DFT results

MACE-MPA-0 (machine-learned potential) gives Mg6CdZnO8 [C2/m] (+1.5% uniaxial strain along [100]) a strain-induced change in total energy of 1.785 meV per atom and a uniaxial tensile stress (negative in compression) of 3.736 GPa.
MACE-MPA-0 (machine-learned potential) gives CoZrP2 [P4/nmm] (+1% uniaxial strain along [001]) a strain-induced change in total energy of 0.622 meV per atom and a uniaxial tensile stress (negative in compression) of 1.446 GPa.
RPBE gives Ga2Al2As3Bi [Pm] (uniaxial strain ∥ [100]: -0.5%) a strain-induced change in total energy of 0.173 meV per atom and a uniaxial tensile stress (negative in compression) of -0.411 GPa.
PBE+D3(BJ) predicts that antimony sulfide [C2/m] (+3% (001) biaxial strain, out-of-plane dimension fixed) has a strain-induced change in total energy of 10.77 meV per atom and a mean in-plane normal stress in the tension-positive convention of 2.213 GPa.